Calculated properties

Q: What does PBEsol give for Pd (space group Fm-3m) (at 4 GPa)?
A: The bulk modulus is 225 GPa.
As measured, Pd (fcc, Fm-3m) at ambient pressure has a bulk modulus of 180.8 GPa.

Task: estimate the PET-OMAD-S (machine-learned potential) result for Y4P3S (space group Pm-3m).
Answer: bulk modulus 97 GPa

Q: What does PBEsol give for CsCl-type CsI (space group Pm-3m)?
A: The bulk modulus is 13 GPa.
In experiments on CsI (Pm-3m), the bulk modulus is 12.8 GPa (CsCl structure, 298 K, adiabatic).

Task: estimate the r²SCAN result for face-centered cubic Li.
Answer: bulk modulus 13 GPa
Experiment gives Li (Im-3m) a bulk modulus of 11.8 GPa (298 K, isothermal).

Task: estimate the PBEsol result for ScInN2 (space group R3m) (-0.8% isotropic strain within the (0001) plane).
Answer: bulk modulus 148 GPa

Task: estimate the r²SCAN result for NbTiCN (space group P3m1).
Answer: bulk modulus 275 GPa

Task: estimate the PBEsol result for PbCl2 (space group Fm-3m).
Answer: bulk modulus 43 GPa
In experiments on PbCl2 (Pnma), the bulk modulus is 34 GPa.

Task: estimate the PBEsol result for VMoC (space group P3m1).
Answer: bulk modulus 262 GPa